monoclinic Fe8Co2Si in C2/m, (100) facet by DFT-r2SCAN => surface energy 2.46 J/m²
orthorhombic Bi3TaO7 in C222_1 by a fit to the RPA's screening (on r²SCAN's bands) => range-separation parameter 1.32 Å⁻¹
monoclinic Bi7NiSb24S48 in Cm by r²SCAN+rVV10 => theoretical density 5.02 g/cm3, decomposition energy (negative if stable) 42 meV/atom, E_coh 3.28 eV/atom, DOS(E_F) 0.14 per eV per atom
alpha-Ta2C in P-3m1 by r²SCAN+rVV10 => B_0 278 GPa
cubic CaPb3Te4 in Pm-3m, temperature: 300, doping: 20 by DFT-r2SCAN => n-type Fermi surface complexity factor N_v*K* at 10²⁰ cm⁻³ and 300 K 1.7, best-to-worst-axis S²σ ratio at 300 K, at the electron concentration that maximises the best-axis S²σ 1.0, p-type Fermi surface complexity factor N_v*K* at 10²⁰ cm⁻³ and 300 K 6.2, ratio of the maximum p-type power factor along the best axis to the worst-axis power factor at the same carrier concentration and 300 K 1.0
orthorhombic YCoAl2 in Cmcm, (041) facet, non-spin-polarized by DFT-r2SCAN => work function 3.70 eV
tetragonal Ni5InAl2 in I4/mmm, (101) facet, non-spin-polarized by DFT-r2SCAN => work function 4.54 eV
trigonal Mg2Al7 in P-31m by DFT-PBEsol => B_0 68 GPa